r2SCAN predicts that rhombohedral SnInO₂ (R3̄m, no. 166) has a real part ε1 of the complex permittivity for 633 nm light of -4.7 and an imaginary permittivity ε″ at 633 nm of 1.4.
r²SCAN+U gives Ag2Ni3(HPO4)(PO4)2 (Ima2) an electron effective mass m* of 0.54 m_0.
r²SCAN+rVV10 gives tetragonal U₂O₂IBr (P4mm, no. 99) a hole eff. mass (ab plane) of 10 m_0 and a mh* along c of 17 m_0.
r2SCAN predicts that tetragonal Ga₃Zn₄MgY₂ (P4̄m2, no. 115) has a per-atom electron population of the occupied Ga(4p) states of 3.2 and a centroid of the occupied Ga 4p PDOS (EF = 0) of -2.71 eV.